DFT results

At the r²SCAN+U+rVV10 level, Br4CoCu2 [I-42m, #121] shows a B/G ratio of 2.56, a speed of sound (longitudinal) of 3.01 km/s, a sound velocity v_T (shear mode) of 1.53 km/s, an average sound speed v_avg of 1.71 km/s, a T_Debye of 176 K and a minimum lattice contribution to the thermal conductivity of 0.40 W/mK.